First-principles data

Al2Ni9Te (P4/mmm) was studied in DFT (r2SCAN), where its shear modulus equals 87.8 GPa, its Young's modulus equals 228 GPa, its Poisson ratio equals 0.30, its density equals 8.49 g/cm³, its hydrostatic bulk modulus equals 189 GPa and its universal anisotropy index equals 0.29.
HoKRb2F6 (P21/c) was studied in DFT (r2SCAN), where its shear modulus equals 13.3 GPa, its Young's modulus equals 35.5 GPa, its Poisson ratio equals 0.33, its density equals 4.14 g/cm³, its hydrostatic bulk modulus equals 34.9 GPa and its universal anisotropy index equals 0.45.
Within r2SCAN+rVV10, ZnSr2SbAs (Cmc21) is found to have a shear modulus of 28.3 GPa, a Young's modulus of 68.8 GPa, a Poisson ratio of 0.22, a density of 4.90 g/cm³, a hydrostatic bulk modulus of 39.0 GPa and a universal anisotropy index of 0.27.
C6H11N7O4 (P-1) was studied in r2SCAN+rVV10, where its shear modulus equals 10.5 GPa, its Young's modulus equals 27.8 GPa, its Poisson ratio equals 0.33, its density equals 1.74 g/cm³, its hydrostatic bulk modulus equals 21.2 GPa and its universal anisotropy index equals 8.4.
Within DFT (r2SCAN), InAu2Mg3 (P4/mmm) is found to have a shear modulus of 20.3 GPa, a Young's modulus of 55.3 GPa, a Poisson ratio of 0.36, a density of 8.36 g/cm³, a hydrostatic bulk modulus of 65.5 GPa and a universal anisotropy index of 2.7.
Within r2SCAN+rVV10, Y3NTe3 (P21/c) is found to have a shear modulus of 23.8 GPa, a Young's modulus of 62.3 GPa, a Poisson ratio of 0.31, a density of 5.60 g/cm³, a hydrostatic bulk modulus of 54.1 GPa and a universal anisotropy index of 0.51.
CrSbTe (P213) was studied in DFT (r2SCAN), where its shear modulus equals 45.9 GPa, its Young's modulus equals 111 GPa, its Poisson ratio equals 0.21, its density equals 6.73 g/cm³, its hydrostatic bulk modulus equals 65.0 GPa and its universal anisotropy index equals 0.08.
Within DFT (r2SCAN), NiMgGe (Pnma) is found to have a shear modulus of 45.3 GPa, a Young's modulus of 119 GPa, a Poisson ratio of 0.31, a density of 5.76 g/cm³, a hydrostatic bulk modulus of 106 GPa and a universal anisotropy index of 0.50.
Mo6V5Ta (Immm) was studied in DFT (r2SCAN), where its shear modulus equals 66.6 GPa, its Young's modulus equals 183 GPa, its Poisson ratio equals 0.37, its density equals 9.51 g/cm³, its hydrostatic bulk modulus equals 236 GPa and its universal anisotropy index equals 1.1.
Within r2SCAN+rVV10, MnCu2SiTe4 (I-42m) is found to have a shear modulus of 22.4 GPa, a Young's modulus of 59.3 GPa, a Poisson ratio of 0.33, a density of 5.57 g/cm³, a hydrostatic bulk modulus of 56.5 GPa and a universal anisotropy index of 0.76.
Within DFT (r2SCAN), Ca3ZnAl (Cmcm) is found to have a shear modulus of 17.9 GPa, a Young's modulus of 44.6 GPa, a Poisson ratio of 0.24, a density of 2.46 g/cm³, a hydrostatic bulk modulus of 28.9 GPa and a universal anisotropy index of 0.64.
Within DFT (r2SCAN), ZnAgSr3 (P21/m) is found to have a shear modulus of 9.1 GPa, a Young's modulus of 24.2 GPa, a Poisson ratio of 0.32, a density of 4.08 g/cm³, a hydrostatic bulk modulus of 22.0 GPa and a universal anisotropy index of 0.80.